At the PBEsol level, a neutral As antisite on the Ge site in rhombohedral BeGePAs in R3m (28-atom cell, from the pure elements) shows a formation energy of 1.01 eV.

According to r2SCAN+rVV10, a neutral Te antisite on the Bi site in rhombohedral GeBiSbTe4 in R3m (28-atom cell, from the pure elements) has a formation energy of 1.29 eV.

According to PBEsol, the neutral Al self-interstitial in low kalsilite (KAlSiO4) (42-atom cell, from the pure elements) has a formation energy of 3.28 eV.

At the PBEsol level, the neutral O vacancy (site 4 of 4) in orthorhombic BaPbZr2O6 in Amm2 (30-atom cell, from the pure elements) shows a formation energy of 4.91 eV.

At the r2SCAN level, the neutral Nb vacancy in orthorhombic TiNb2MoSi8 in C222 (24-atom cell, from the pure elements) shows a formation energy of 3.29 eV.

According to PBE, neutral Li in an interstitial position in α-quartz SiO2 (27-atom cell, Si-rich) has a formation energy of 1.39 eV.

At the SevenNet-0+D3(BJ) (machine-learned potential) level, the neutral F vacancy in perovskite KMgF3 in Pm-3m (40-atom cell, from the pure elements) shows a formation energy of 5.12 eV.

At the vdW-DF level, a neutral Li interstitial in TiAsCl in P3m1 (under +1% of biaxial strain in the (0001) plane, 27-atom cell, from the pure elements) (remark: doubtful: it includes the strain energy of another functional's geometry) shows a formation energy of -0.89 eV.

At the AM05 level, the neutral S vacancy (site 1 of 4) in monoclinic KSbP2S7 in C2 (33-atom cell, from the pure elements) (remark: doubtful: it includes the strain energy of another functional's geometry) shows a formation energy of 0.58 eV.

At the PBE level, neutral O in an interstitial position in monoclinic Ca2AuN in P21/m (32-atom cell, from the pure elements) (remark: doubtful: it includes the strain energy of another functional's geometry) shows a formation energy of -2.55 eV.

According to WC, the neutral Zr self-interstitial in tetragonal HfZrO4 in I41/a (24-atom cell, from the pure elements) (remark: doubtful: it includes the strain energy of another functional's geometry) has a formation energy of 2.66 eV.

According to PET-OMat-S (machine-learned potential), a neutral Ge antisite on the Pd site in monoclinic PdNiGeSi in P21/m (32-atom cell, from the pure elements) has a formation energy of 2.16 eV.

At the MACE-MPA-0 (machine-learned potential) level, the neutral Y vacancy (site 1 of 2) in monoclinic Y2TaNbO8 in C2 (24-atom cell, from the pure elements) shows a formation energy of 12.69 eV.

At the PBEsol level, the neutral Ge vacancy (site 3 of 5) in monoclinic Ge5SiN8 in Pm (28-atom cell, from the pure elements) shows a formation energy of 9.36 eV.

According to PBE+D3(BJ), a neutral C antisite on the Si site (site 2 of 2) in trigonal GeSiC2 in P3m1 (32-atom cell, from the pure elements) (remark: doubtful: it includes the strain energy of another functional's geometry) has a formation energy of 4.47 eV.

At the r2SCAN+D3(BJ) level, the neutral S self-interstitial in 1T-SnS2 (under +1% of biaxial strain in the (0001) plane, 27-atom cell, Sn-rich) (remark: doubtful: it includes the strain energy of another functional's geometry) shows a formation energy of 2.54 eV.